Sn<sub>4</sub>Ge<sub>10</sub>SiC (P1) (biaxial ε<sub>∥</sub> = -2.25%, (001) plane) was studied in PET-OMAD-S (machine-learned potential), where its average volume per atom equals 23 A^3/atom.
SnGe<sub>12</sub>Si (R3m) (at a pressure of 6 GPa) was studied in DFT-PBEsol, where its average volume per atom equals 22 A^3/atom.
Hf<sub>2</sub>Sn<sub>3</sub>S<sub>2</sub>Se<sub>8</sub> (P3m1) was studied in HSE06+D3, where its average volume per atom equals 26 A^3/atom.
Within PET-OMat-S+D3(BJ) (machine-learned potential), In<sub>6</sub>TeSe<sub>2</sub>S<sub>3</sub> (P3m1) is found to have an average volume per atom of 29 A^3/atom.